DFT results

Crystal, Case, Method, Remark, Result
additional F atom in a-Ta4N5, "in one cell, at the most stable site, with nearby atoms Ta 2.23, Ta 2.26, N 2.44, Ta 2.65, Ta 2.73 Å away, without zero-point energy", PBEsol on rescaled r2SCAN geometries, not checked against measurements; a learned potential made the glass, "E_sol (most stable site, per atom, vs. F2 gas) -3.98 eV"
additional N atom in a-WN, "in one cell, at the most stable site, with nearby atoms W 2.00, W 2.09, W 2.17, W 2.23, W 2.33 Å away, without zero-point energy", RPBE on rescaled r2SCAN geometries, not checked against measurements; a cell of the glass isn't fully settled; a learned potential made the glass, "E_sol (most stable site, per atom, vs. N2 gas) -0.10 eV"
additional O atom in a-W4N, "in one cell, at the most stable site, with nearby atoms W 2.05, W 2.06, W 2.10, W 2.16 Å away, without zero-point energy", r2SCAN, not checked against measurements; a learned potential made the glass, energy change per atom on dissolving from triplet O2 gas into the most stable site -2.94 eV
additional H atom in a-Ta2N, "in one cell, at the most stable site, with nearby atoms Ta 1.98, Ta 2.00, Ta 2.00 Å away, without zero-point energy", r2SCAN, not checked against measurements; a learned potential made the glass, "E_sol (most stable site, per atom, vs. H2 gas) -0.71 eV"
additional N atom in a-Ta4N5, "in one cell, at the most stable site, with nearby atoms Ta 1.98, Ta 1.99, Ta 2.05, Ta 2.07 Å away, without zero-point energy", r2SCAN, not checked against measurements; a learned potential made the glass, "E_sol (most stable site, per atom, vs. N2 gas) -1.78 eV"
additional O atom in a-TaC, "mean over cells, without zero-point energy", RPBE on rescaled r2SCAN geometries, "not checked against measurements; the glass itself settled at a site, which makes this unsure; a most stable site has a host atom moved to another place, and a lower one may have been missed; a learned potential made the glass", energy change per atom on dissolving from triplet O2 gas into the most stable site -3.18 eV
additional N atom in a-Ru50Ta50, "mean over cells, without zero-point energy", RPBE on rescaled r2SCAN geometries, not checked against measurements; a learned potential made the glass, "E_sol (most stable site, per atom, vs. N2 gas) -1.42 eV"